Calculated properties

antifluorite Ca2Si was studied in r2SCAN+rVV10, where its computed E_gap equals 0.74 eV. Measurements on Ca2Si (Pnma) find a band gap of 0.9 eV (298 K).